Computed values

Compound, Symmetry, Case, Method, Remark, Result
amorphous In-Ga-Zn oxide (In:Ga:Zn = 10:1:1), -, "In atom (bonded to 6 O; 3.62 Å from the defect) at interstitial H (charge -1; as H on metal; nearest metals In at 1.8 Å, In at 2.0 Å, Ga at 3.2 Å, In at 3.3 Å and Zn at 3.5 Å)", LAK on r2SCAN geometries, "such values missed their lab check, which had only other elements; a learned potential made the glass; usually not the lowest form at this charge", QCC C_Q for In-115 194 MHz
Si–N scission reaction between F⁻ and a water-solvated silicon nitride cluster (Si(OH)₂F-NHSiH₃), -, "1 M etchant, 3 more waters treated explicitly, associative channel", ωB97M-V/SMD//B3LYP-D4, this method missed its lab check, electronic energy change from the isolated reactants to intermediate 3 (adduct) -42.3 kJ mol⁻¹; electronic energy ΔE of transition state 4 (Si–N bond rupture) referenced to the free reactants -39.7 kJ mol⁻¹; ΔEel(separated reactants → product complex) -99.4 kJ mol⁻¹
the gas-phase dissociative electron attachment e⁻ + PBr → P⁻ + Br, -, -, B2GP-PLYP-D3(BJ)//ωB97X-D3(BJ), not checked against measurements, reaction threshold energy from thermochemistry at 0 K 2.04 eV
protolysis of C₅H₈NO₄⁻ in water (C₅H₈NO₄⁻ ⇌ C₅H₇NO₄²⁻ + H⁺), -, "ligand, in any protonation state: L-glutamate", ωB97M-V/SMD//B3LYP-D4 with no outer waters and a literature proton hydration energy, this method missed its lab check; the method's mean absolute error on like measurements is 3.0 log units, acidity constant pK_a at 25 °C 12.6; ΔG° of reaction at 25 °C 71.9 kJ mol⁻¹
wurtzite AlN, P63mc, "interstitial Al, charge 0, spin 1/2, about Cs symmetry", HSE06, -, sum of Al atomic spin populations 0.65 electrons; sum of N atomic spin populations 0.35 electrons
(0001) face of ruthenium with 25% of its hcp hollows filled by oxygen in a 2×2 superstructure, -, "C atom (bonded to 3 H and N; one of 8 alike) of intact adsorbed Ti(NMe2)4, adsorbate coverage of 0.99 per nm²", PBEsol ΔSCF on r2SCAN+rVV10 geometries, "its lab check passed, but had no case like this", binding energy Eb of the carbon 1s level with respect to the Fermi energy after calibration to one experimental line 285.13 eV
HCHO on the (0001) face of low-quartz SiO₂ bearing 9.7 geminal silanol groups per nm², -, "molecular adsorbate, areal density 0.70 nm⁻²", HSE06-D3//r2SCAN+rVV10, "the same calculation in r2SCAN+rVV10 missed its lab check; at best metastable, as a reacted form is lower in r2SCAN+rVV10", Ead (negative values indicate attraction to the surface) -0.34 eV
"In(NMe2)3 adsorbed on hydroxylated wurtzite ZnO(10-10), with 3.0 terminal OH, 3.0 bridging OH and 3.0 H2O per nm²", -, "molecular adsorbate, areal density 0.75 nm⁻²", r2SCAN+rVV10, "at best metastable, as a reacted form is lower in r2SCAN+rVV10; a bond of the surface opens", net QTAIM charge of the adsorbate 0.02 e; ΔE_vac on adsorption 0.13 eV